Computed values

DFT (r2SCAN) predicts that Mn substituting for Si in Ge4Si [I-4m2] (1 in 6) has a substitution energy of 1.4 eV.
HSE03 predicts that a v(Cd)× center in MgCdSSe [P3m1] (36-atom cell) has a calculated widest band gap in the vicinity of the Fermi level of 1.895 eV, a calculated energy separation between the highest filled and lowest empty states of 0.168 eV and a largest atomic spin magnetic moment of 0.301 Bohr magnetons.
DFT-PBEsol predicts that the (001) surface of rutile VO2 [P42/mnm] (5.6 Å film) has a vacuum work function of 4.8 eV. Experimentally, VO2 (P21/c) has a work function of 4.81 eV.
WC gives the anatase TiO₂(110) surface [I4₁/amd] (6.7 Å film) an electron affinity of 4.4 eV. In experiments on TiO2 (anatase, I41/amd), the electron affinity is 4.1 eV (conduction band minimum relative to vacuum).
r2SCAN+D4 predicts that a S(N) center (site 1 of 4) in alpha-Si₃N₄ (1 in 16) has a M_tot per cell of 1 Bohr magnetons and a largest atomic spin magnetic moment of 0.131 Bohr magnetons.
PW91 gives a C(N) center in WC-type VN (12.5% C) (remark: doubtful) a density of states N(E) averaged over approximately E_F ± 0.4 eV of 0.351 states/eV per atom.
DFT-PBEsol gives CrB-type HfNi a density of states N(E) averaged over approximately E_F ± 0.2 eV of 0.634 states/eV per atom and an average Fermi velocity of 3.289 10⁵ m/s.
DFT-PBEsol gives the Lu₂O₃(0001) surface [P3̄m1] (5.6 Å film) a valence band maximum below the vacuum level of 6.7 eV.